α-cristobalite SiO2(101) slab with single (Q3) silanols at a coverage of 4.9 nm⁻², surface O atom (bonded to H and Si, and to Hf of the adsorbate; donating an H bond to O; 0.1 Å above the adsorbate-free surface's top heavy atom) beside the adsorbed product of the step O-Hf(NEtMe)3* + glycol → O-Hf(NEtMe)2(OCH2CH2OH)* + HNEtMe (earlier: Hf(NEtMe)4 binds at O-H and loses NEtMe as HNEtMe), surface concentration Γ = 0.61 nm⁻² by HSE06 ΔSCF on r²SCAN+rVV10 geometries (remark: its lab check passed, but had no case like this; the product may have lower forms) -> O 1s XPS peak position on a binding-energy scale zeroed at the adsorbate-free surface's vacuum level and calibrated with one measured line 538.68 eV, O 1s CLS relative to the substrate component 0.73 eV